Computed values

rev-vdW-DF2//r2SCAN+rVV10 run on bare Nb(110), reaction WF6 → WF5* + F* (dissociative adsorption), 1.23 nm² cell (remark: r2SCAN+rVV10 missed its lab check on barriers; a structure isn't fully relaxed; other bonds change too) finished: activation barrier (from the start of the path) = 0.05 eV, transition-state energy (relative to the separated reactants) = -2.41 eV, reverse barrier = 2.21 eV
r2SCAN+rVV10 run on bare Rh(111), band of the bend of CH bonded to two C and Rh (mixed with the C-C stretch of CH bonded to two C and Rh; the 3rd highest in wavenumber of 6 such; 2 modes per cell) at the reacting site after the step RuCp2 → Ru(C5H5)* + C5H5*, 1.0 nm² cell (remark: not checked against measurements; the product may have lower forms) finished: infrared intensity (per cell, field normal to the surface) = 0.5 km/mol